DFT results

Experimentally, unstrained GaAs (F-43m) has an electron mass of 0.0665 m_e (Gamma valley). At the PBE+D3(BJ) level, gallium monoarsenide (+0.75% shear, axes [110] and [001]) shows a mean electron effective mass of 0.02 electron masses.